AgScOSe [Pmm2], fixed AgAlOSe cell by PBE+D3(BJ) => avg. Fermi velocity vF 7.387 10⁵ m/s
CrNbCN [R3m] by SCAN => avg. Fermi velocity vF 5.751 10⁵ m/s, maximum local spin moment 2.461 μ_B
ordered TiSi₀.₅Ge₀.₅ [P2/m], -3.6% strain along the [100] axis, no transverse cell relaxation by GGA-PBE (remark: doubtful) => avg. Fermi velocity vF 3.442 10⁵ m/s
B2 PdCu [Pm3̄m] by GGA-PBEsol => avg. Fermi velocity vF 3.764 10⁵ m/s, modulus of rigidity (Hill average) 52.26 GPa, VRH Young's modulus 143.3 GPa, elastic constant C11 207.9 GPa, elastic constant C12 174.2 GPa, elastic constant C44 106.3 GPa
ordered Hf₀.₅Zr₀.₅N [P6̄m2], (0001) plane strained biaxially by -0.8% by TPSS (remark: doubtful) => avg. Fermi velocity vF 4.980 10⁵ m/s
LiIn₃ [Pm3̄m] by PBEsol+D3(BJ) (remark: doubtful) => avg. Fermi velocity vF 12.52 10⁵ m/s
TiTaRu₂ [P4/mmm], (001) plane strained biaxially by +1% by GGA-PBEsol => avg. Fermi velocity vF 3.055 10⁵ m/s, E_strained − E_unstrained 1.664 meV atom⁻¹, direction-averaged in-plane stress σip (positive for tension) 1.494 GPa
body-centered cubic Mg by GGA-PBE (remark: doubtful) => avg. Fermi velocity vF 11.05 10⁵ m/s
δ-NbN by PBEsol+SOC => avg. Fermi velocity vF 8.920 10⁵ m/s
Ta₂ZnSn [Pmmm] by RPBE (remark: doubtful) => avg. Fermi velocity vF 4.620 10⁵ m/s
Nb [Fm3̄m] by LDA => avg. Fermi velocity vF 5.247 10⁵ m/s
alpha′-Ag3In [Pm-3m], -0.8% biaxial strain in the (111) plane by PBE+D3(BJ) => avg. Fermi velocity vF 12.13 10⁵ m/s, direction-averaged in-plane stress σip (positive for tension) -0.804 GPa